Calculated properties

formula & space group & case & functional & remark & result & measured \\
\hline
ordered In$_{0.625}$Ga$_{0.375}$Te$_{0.125}$Se$_{0.875}$ & P3m1 & substitutional aluminum impurity at the indium site (site 5 of 5), substituted fraction x = 1/15 & LDA & - & computed energy gap between occupied and unoccupied states 0.000 eV & - \\
Cd3ZnS3Se & Cm & (010) surface, 6.1 Å film & r²SCAN+D3(BJ) & - & EA 3.79 eV & - \\
ordered Mg$_{0.5}$Hg$_{0.5}$I & R$\bar{3}$m & (11$\bar{2}$0) surface, slab thickness = 8.2 Å & r²SCAN & doubtful: the cells may differ in a second way, such as a distortion that only some of them made, so their differences needn't come from the stated change & EA 2.82 eV & - \\
alpha-lanthanum metaborate & - & substitutional selenium impurity at the oxygen site (site 1 of 3), substituted fraction x = 1/36 & r²SCAN & - & computed widest band gap in the vicinity of the Fermi level 4.214 eV; computed energy gap between occupied and unoccupied states 4.214 eV & - \\
magnesium metasilicate ilmenite & - & substitutional germanium impurity at the magnesium site, substituted fraction x = 1/8 & HSE06 & - & computed widest band gap in the vicinity of the Fermi level 5.280 eV; computed energy gap between occupied and unoccupied states 5.280 eV & undoped MgSiO3 (enstatite, Pbca): band gap 8.8 eV (300 K, normal-incidence specular reflectance) \\
LaZnIn & P31m & substitutional cadmium impurity at the zinc site (next to 3 In and 6 La), substituted fraction x = 1/9 & PBEsol & - & substitution energy E$_{sub}$ 0.12 eV & - \\
TaW$_{2}$Mo$_{3}$ & P4/mmm & - & rev-vdW-DF2 & - & electronic density of states near the Fermi level (within about 0.4 eV) 0.499 states/eV per atom & - \\
CsGaSe$_{2}$ & C2 & - & DD-PBE0 & - & computed widest band gap in the vicinity of the Fermi level 4.275 eV; computed energy gap between occupied and unoccupied states 4.275 eV & - \\